{"formula": "monoclinic strontium dialuminate (SrAl4O7)", "sg": "C2/c", "case": "substitutional Cu impurity at the Al site (site 2 of 2), substituted fraction x = 1/16", "xc": "PBEsol", "M_tot per cell [μB]": 2, "maximum site-projected spin moment [μB]": 0.878}
{"formula": "Rb2NiCl5", "sg": "I4mm", "case": "S substituting for Cl (site 2 of 2), 1 in 20", "xc": "r²SCAN0", "theoretical widest band gap in the vicinity of the Fermi level [eV]": 1.993, "theoretical occupied-unoccupied gap [eV]": 1.993, "M_tot per cell [μB]": 5, "maximum site-projected spin moment [μB]": 1.317}
{"formula": "tetragonal MgLaSb2", "sg": "P4/nmm", "xc": "r2SCAN", "N(E) within ~0.4 eV of E_F [states/eV per atom]": 0.427}
{"formula": "Cu2CdGeS3Te", "sg": "Cm", "xc": "HSE06", "lattice constant a [Å]": 8.087, "unit-cell parameter b [Å]": 8.003, "lattice parameter c [Å]": 6.718, "mass per unit volume [g cm⁻³]": 5.037, "average nearest-neighbor distance [Å]": 2.348, "lattice parameter β (conventional cell) [deg]": 125.6}
{"formula": "triclinic Rb6Ag3Cr3Se2Cl16", "sg": "P1", "case": "far configuration", "xc": "r2SCAN", "remark": "doubtful", "M_tot per cell [μB]": 7, "maximum site-projected spin moment [μB]": 2.860, "pair interaction energy (negative = attractive) [eV]": -0.096}
{"formula": "monoclinic Sc2FeC2", "sg": "C2/m", "case": "(001) facet, 10.8 Å thick film", "xc": "PBEsol", "electron work function [eV]": 3.10}
{"formula": "hexagonal LuAuSi", "sg": "P-6m2", "case": "substitutional Ga impurity at the Si site, substituted fraction x = 1/8", "xc": "r²SCAN+SOC", "remark": "doubtful: it includes the strain energy of another functional's geometry", "ΔE_sub [eV]": -0.27}
{"formula": "monoclinic Sn2GeS2Se4", "sg": "C2/m", "case": "nanosheet, 1-layer", "xc": "r²SCAN+D3(BJ)", "EA [eV]": 5.46}
{"formula": "tetragonal Fe6AlGe", "sg": "P4/mmm", "case": "substitutional As impurity at the Ge site, substituted fraction x = 1/4", "xc": "BEEF-vdW", "N(E) within ~0.4 eV of E_F [states/eV per atom]": 0.687, "DOS spin polarization near E_F [%]": -46.78, "M_tot per cell [μB]": 54.03, "maximum site-projected spin moment [μB]": 2.334}
{"formula": "monoclinic Rb5SrK2Zn4Ge4", "sg": "Cm", "case": "far configuration", "xc": "HSE06", "remark": "doubtful", "M_tot per cell [μB]": 0.000}
{"formula": "orthorhombic Hg3Zn2SeTe4", "sg": "Imm2", "case": "neutral vacancy on the Zn sublattice (next to 4 Te), supercell size: 30 atoms, reference: pure elements", "xc": "BLYP", "remark": "doubtful: it includes the strain energy of another functional's geometry", "energy of formation [eV]": 1.57}
{"formula": "cubic ordered Hf0.5Zr0.5Zn2", "sg": "F-43m", "case": "neutral vacancy on the Zn sublattice, 24-site supercell", "xc": "mBEEF", "N(E) within ~0.4 eV of E_F [states/eV per atom]": 0.965}
{"formula": "ZrSHBr", "case": "nanosheet", "xc": "HSE06", "theoretical widest band gap in the vicinity of the Fermi level [eV]": 3.006, "theoretical occupied-unoccupied gap [eV]": 3.006}
{"formula": "monoclinic Nb3Mo5CN7", "sg": "Pm", "case": "neutral Nb-on-Mo antisite (site 1 of 5), supercell size: 32 atoms, reference: pure elements", "xc": "SevenNet-0 (machine-learned potential)", "energy of formation [eV]": -0.50}
{"formula": "tetragonal zinc orthosilicate (Zn2SiO4)", "sg": "I-42m", "case": "(100) facet, 11.8 Å thick film", "xc": "r2SCAN", "EA [eV]": 5.14}
{"formula": "Sc2HfZn6", "sg": "P6/mmm", "xc": "r²SCAN+SOC", "cell volume per atom [Å3/atom]": 16.8}
{"formula": "orthorhombic Ta3AlC", "sg": "Cmcm", "xc": "PET-MAD-S 1.6 (machine-learned potential)", "ΔE_f [eV per atom]": -0.53}
{"formula": "ZrTa2C3", "sg": "C2/c", "xc": "HSE06", "remark": "doubtful: it includes the strain energy of another functional's geometry", "ΔE_f [eV per atom]": -0.87}
{"formula": "cubic Mn3IrSi", "sg": "P213", "xc": "HSE06", "theoretical band gap [eV]": 0.00}
{"formula": "monoclinic In4Sn5", "sg": "C2/m", "case": "(010) facet, 9.6 Å thick film", "xc": "HSEsol", "remark": "doubtful", "N(E) within ~0.2 eV of E_F [states/eV per atom]": 0.350}
{"formula": "tetragonal Sr2ScIr4Ge3", "sg": "P-4m2", "case": "neutral Sc-on-Ir antisite (site 1 of 3), supercell size: 30 atoms, reference: pure elements", "xc": "PBEsol", "energy of formation [eV]": 0.40}
{"formula": "trigonal niobium digermanide (NbGe2)", "sg": "P3212", "xc": "PBEsol", "lattice constant a [Å]": 4.942, "lattice parameter c [Å]": 6.756}
{"formula": "MgO2", "sg": "Pa-3", "case": "Pd substituting for Mg, 1 in 16", "xc": "r²SCAN+D3(BJ)-ATM", "M_tot per cell [μB]": 2, "maximum site-projected spin moment [μB]": 1.299}
{"formula": "tetragonal Cs2PtF4Cl2", "sg": "I4/mmm", "case": "(100) facet, 13.9 Å thick film", "xc": "LDA", "EA [eV]": 4.79}